Simulation summary

| crystal | space group | case | theory | remark | change in rigid work of separation per Fe atom relative to the pure crystal [eV] | σ_max of the rigid traction–separation curve (estimated at the r²SCAN peak position) [GPa] | relative change in peak traction compared with the pure crystal, estimated at the r2SCAN peak opening [%] |
|---|---|---|---|---|---|---|---|
| Rh | Fm-3m | cleavage through a sheet of Fe on Rh sites in the (111) plane, 4.0 Fe per nm² or 1 per 4 primitive cells of the plane, neutral cell, cut between atomic planes 2.19 Å apart | PBEsol on rescaled r²SCAN geometries | not checked against measurements | 0.04 | 36.9 | -2.4 |